NaCl-type SnAs, neutral Sn vacancy, 32-site supercell by DFT-PBEsol → density of states within about 0.4 eV of the Fermi level 0.410 states/eV per atom
trigonal Al₂NAs (P3m1), C-on-N substitution, 1/9 substitution by DFT (LDA) → density of states within about 0.4 eV of the Fermi level 0.118 states/eV per atom
hexagonal Ti₂VS₃ (P6₃22) by vdW-DF2 → density of states within about 0.4 eV of the Fermi level 0.928 states/eV per atom, energy of mixing from TiS and VS in the P63/mmc structure -4.160 meV/atom
monoclinic Sr₂AuCu (P2₁/m), Na-on-Sr substitution (next to 3 Au and 4 Cu), 1/16 substitution by WC → density of states within about 0.4 eV of the Fermi level 0.485 states/eV per atom
tetragonal PtAl₅ (I4/mcm), Co-on-Pt substitution, 1/4 substitution by SCAN (remark: doubtful) → density of states within about 0.4 eV of the Fermi level 0.267 states/eV per atom
monoclinic Y₅Ir₂ (C2/c) by r2SCAN+SOC → density of states within about 0.4 eV of the Fermi level 0.902 states/eV per atom
orthorhombic YCu₄Ga (Cmmm) by mBEEF → density of states within about 0.4 eV of the Fermi level 0.456 states/eV per atom
tetragonal Nb₅Te₄ (I4/m), Al-on-Nb substitution (7-fold site), x_Al = 20% by hybrid DFT (HSE06) → density of states within about 0.4 eV of the Fermi level 0.404 states/eV per atom
TiSnTaS6 (Cm), neutral S interstitial, 27-atom cell by DFT (r2SCAN) → density of states within about 0.4 eV of the Fermi level 0.353 states/eV per atom
tetragonal BaSc₂Pt₂ (I4/mmm) by DFT (r2SCAN) → density of states within about 0.4 eV of the Fermi level 0.812 states/eV per atom
Ba3Cu2Si4 (C2/m), neutral Si interstitial, 27-atom cell by DFT-PBEsol → density of states within about 0.4 eV of the Fermi level 0.466 states/eV per atom
cubic TaNbMoCr (F4̄3m), vanadium-on-Mo substitution, 1/8 substitution by hybrid DFT (HSE06) → density of states within about 0.4 eV of the Fermi level 0.801 states/eV per atom